With DFT (PBEsol), we obtain for a neutral Zr vacancy (6-fold site) in Zr10CrSb4As [C2] (32-atom cell, from the pure elements) a defect formation energy of 1.18 eV.
Calculations on a neutral germanium-site vacancy (V_{Ge}) (next to 1 Mo, 5 Si and 4 W) in W3MoGe4Si4 [P4mm] (48-atom cell, from the pure elements) with HSE06 hybrid DFT (remark: doubtful: it includes the strain energy of another functional's geometry) yield a defect formation energy of 2.30 eV.